DFT results

With HSEsol, we obtain for tetragonal ordered Ba<sub>0.5</sub>Sr<sub>0.5</sub>La<sub>2</sub>ZnO<sub>5</sub> (I422) (remark: doubtful: it includes the strain energy of another functional's geometry) a mixing enthalpy with respect to I4/mcm BaLa<sub>2</sub>ZnO<sub>5</sub> and I4/mcm SrLa<sub>2</sub>ZnO<sub>5</sub> of 0.549 meV atom⁻¹.